Simulation summary

LDA run on HgPbSe2 in P4mm, at 2 GPa finished: calculated band gap = 0.0 eV
PBEsol run on ordered In0.25Ga0.25Al0.5P0.25As0.75 in Amm2, no. 38 finished: unit cell dimension a = 4.047 Å, cell length b = 8.110 Å, c = 11.43 Å, density = 4.377 g cm⁻³, average nearest-neighbor distance = 2.456 Å
HSE06 run on SnIn2Te4, sheet (remark: doubtful: this k-mesh is coarse for a metal) finished: work function = 5.3 eV
PBE run on ordered Mg0.5Zn0.5Se in P3m1, no. 156 finished: hole effective mass (harmonic mean over directions) = 0.345 m₀